formula & case & functional & remark & result \\
\hline
N on O's site in amorphous In-Zn oxide (In:Zn = 2:1) & charge -1, as a nitride ion, with N bonded to In at 2.08 Å, In at 2.12 Å, In at 2.13 Å, In at 2.39 Å & DFT (r2SCAN) & a learned potential made the glass & harmonic frequency of the defect's highest localized mode with the host clamped 674 cm^-1; QTAIM charge of that N atom -1.50 e \\
the transition state for diffusion of N into the Cu(111) surface & 2.0 N atoms/nm², between its most stable site up to 2.15 Å deep and that 2.15 to 4.3 Å deep & rev-vdW-DF2 & - & signed vertical distance of N above the clean slab's top atoms -1.94 angstrom; minimum N–Cu interatomic distance 1.78 angstrom; Bader net atomic charge Q(N) -0.98 e \\
a regular B-N bond near the interface of h-BN on monolayer MoS2 & 1.8 Å into the h-BN from interface 1, total charge 0, reaction: among the atoms of B-N + H2, a step that breaks H-H and forms B-H and N-H & HSE06+D3(BJ) & one path at one site in one model; an end point may not be fully relaxed; may include a change elsewhere in the stack; not checked against measurements & EIS − E(site⁰) − E(H2, gas) 0.83 eV; FS energy referenced to the separated reactants, neutral site and gas-phase H2 2.00 eV \\
the gas-phase dissociative electron attachment e⁻ + AsCl → As⁻ + Cl & - & r2SCAN-D4//ωB97X-D3(BJ) & not checked against measurements & thermochemical onset at 0 K 2.44 eV \\